Computed values

CsCrSnCl6 (P312) by r2SCAN+U+rVV10 => density of states effective mass for electrons 11 m_e, conduction-band effective DOS at 300 K 8.8e+20 cm⁻³, energy separation to the next conduction band of the same spin 0.01 eV, m*<sub>DOS</sub>,h 20 m_e, effective DOS N<sub>v</sub> (T = 300 K) 2.2e+21 cm⁻³, ΔE to next VB (same spin) 0.06 eV